Calculations on a two-dimensional crystal of MnNiCl2Br2 in C2/m (1 layer) with rVV10 yield an IP of 5.9 eV.

Experiment gives AlN (P63mc) an ionisation energy of 9.5 eV (air-exposed epitaxial film, unchanged after sputter and anneal, synchrotron ARUPS). With HSE06@PBE, we obtain for the (110) surface of AlN in F-43m (7.7 Å film) an IP of 6.4 eV.